Simulation summary

We ran r2SCAN on NaAgBi$_2$S$_4$ in Imma, orthorhombic and found that its ΔE$_f$ is -0.59 eV/atom.
When Mg$_3$Ni$_4$O$_8$ in R$\bar{3}$m, rhombohedral is calculated with r2SCAN+U, the ΔE$_f$ is -1.90 eV/atom.